Simulation summary

CaFeB4 (space group Pbam, No. 55) was studied in DFT (r2SCAN), where its magnetic moment equals 0.00 μB/atom. Within DFT (r2SCAN), Zr2Se (space group P4/nmm, No. 129) is found to have a magnetic moment of 0.13 μB/atom. Rb2Li4Gd4S9 (space group C2/m, No. 12) was studied in DFT (r2SCAN), where its magnetic moment equals 0.00 μB/atom. Ca2MnSi2 (space group C2/m) was studied in DFT (r2SCAN), where its magnetic moment equals 0.00 μB/atom. Ti3Fe4As4 (space group Pm, No. 6) was studied in DFT (r2SCAN), where its magnetic moment equals 0.00 μB/atom. Ce4AsS3 (space group I4/mmm, No. 139) was studied in DFT (r2SCAN), where its magnetic moment equals 0.01 μB/atom. Within r2SCAN+U, Na2NpF6 (space group P321, No. 150) is found to have a magnetic moment of 0.00 μB/atom. Within DFT (r2SCAN), Hf2NbMn (space group P4/mmm, No. 123) is found to have a magnetic moment of 0.00 μB/atom. Within DFT (r2SCAN), CaNp4O12 (space group C2/m, No. 12) is found to have a magnetic moment of 0.00 μB/atom. Ta2Cr2C3 (space group C2/m, No. 12) was studied in DFT (r2SCAN), where its magnetic moment equals 0.00 μB/atom. Ca3Mn2O8 (space group R-3m, No. 166) was studied in r2SCAN+U, where its magnetic moment equals 0.00 μB/atom. Within r2SCAN+rVV10, CsCeHg2Br8 (space group P-1, No. 2) is found to have a magnetic moment of 0.08 μB/atom. Cu3Mn4O12 (space group Immm, No. 71) was studied in r2SCAN+U, where its magnetic moment equals 0.05 μB/atom. NiTi2O5 (space group C2/c, No. 15) was studied in r2SCAN+U, where its magnetic moment equals 0.00 μB/atom. Within r2SCAN+rVV10, Rb2Pa2NpSe6 (space group C2/m, No. 12) is found to have a magnetic moment of 0.00 μB/atom. Within DFT (r2SCAN), Ra3AlO5 (space group I4/mcm, No. 140) is found to have a magnetic moment of 0.11 μB/atom.